DFT results

Formula & Case & Theory & Remark & Result \\
\hline
AbC AbC-stacked PtSSe/PtSe2 heterobilayer with PtSSe on top, ordered S-Pt-Se from the bottom & site order bottom to top, uppercase = anion, coherently strained layers & rev-vdW-DF2 & not checked against measurements; sensitive to the choice of valence shells & spacing of the atomic planes bounding the van der Waals gap 2.443 Å \\
AbC AbC-stacked ZrSSe/ZrSe2 heterobilayer with ZrSSe on top, ordered Se-Zr-S from the bottom & site order bottom to top, uppercase = anion, coherently strained layers & optB86b-vdW & not checked against measurements; sensitive to the choice of valence shells & spacing of the atomic planes bounding the van der Waals gap 2.970 Å \\
monolayer GaSe-type InS on a polar monolayer of α-In2Se3-type In2S3 & 1×1 on 1×1 cells, the polar layer strained to fit, the polar layer's dipole towards GaSe-type InS, which lies on its fourfold side & optB86b-vdW & not checked against measurements & spacing of the atomic planes bounding the van der Waals gap 2.910 Å; electrostatic potential step ΔV (upper minus lower vacuum) 1.436 V \\
bilayer of ZrSSe (Se-Zr-S from the bottom) on SnS2 in AbC AcB stacking & site order bottom to top, uppercase = anion, coherently strained layers & rev-vdW-DF2 & not checked against measurements; sensitive to the choice of valence shells & spacing of the atomic planes bounding the van der Waals gap 3.037 Å \\
a bilayer of ZrSSe (S-Zr-Se from the bottom) on ZrS2 in AbC AcB stacking & sites lettered from the bottom, anions in capitals, strained to a common lattice & LDA & not checked against measurements & spacing of the atomic planes bounding the van der Waals gap 2.861 Å; change in electrostatic potential from the bottom vacuum to the top vacuum 12.5 mV; interlayer C-mode frequency (rigid-layer approximation) 14.5 1/cm; wavenumber of the rigid-layer breathing mode 38.8 1/cm \\
bilayer of α-In2Se3-type In2Te3 (fourfold side up) on α-In2Se3-type In2Te3 (fourfold side down) in AbBcA BcAaB stacking & bottom-up stacking notation, uppercase anions & optB86b-vdW & not checked against measurements; a layer's own planes slip at some shifts, so it may keep its form only by symmetry; sensitive to the choice of valence shells & spacing of the atomic planes bounding the van der Waals gap 2.844 Å \\
an antiparallel bilayer of H-WTe2 on ZrS2 in AbC AcA stacking & sites lettered from the bottom, anions in capitals, strained to a common lattice & optB86b-vdW & not checked against measurements; rough, as the gap is nearly or fully closed; sensitive to the choice of valence shells & spacing of the atomic planes bounding the van der Waals gap 3.119 Å \\
AbBcA BaCcB-stacked bilayer Al2Te3 (α-In2Se3 structure) with the tetrahedral sides facing outward & bottom-up stacking notation, uppercase anions & rev-vdW-DF2 & not checked against measurements; sensitive to the choice of valence shells & spacing of the atomic planes bounding the van der Waals gap 3.371 Å \\